Simulation summary

Within rev-vdW-DF2, Pd in place of one Si atom 4.6 Å below the Si-terminated NiSi2(111) surface is found to have a Pd z-coordinate relative to the top atoms of the clean slab (positive towards vacuum) of -4.62 Å, a Pd displacement from the ideal lattice site of 0.00 Å, a nearest-neighbor Pd–Ni distance of 2.51 Å, a nearest-neighbor Pd–Si distance of 2.59 Å, an AIM atomic charge q_Pd of -0.49 e and a maximum atomic displacement d_max in the host of 0.23 Å. Within rev-vdW-DF2, substitutional Pd on one Si site 5.1 Å below the Si-terminated PtSi(011) surface (crystal axes b, a, c in order of increasing length) is found to have a Pd z-coordinate relative to the top atoms of the clean slab (positive towards vacuum) of -5.09 Å, a Pd displacement from the ideal lattice site of 0.18 Å, a nearest-neighbor Pd–Si distance of 2.52 Å, a nearest-neighbor Pd–Pt distance of 2.66 Å, an AIM atomic charge q_Pd of -0.26 e and a maximum atomic displacement d_max in the host of 0.33 Å.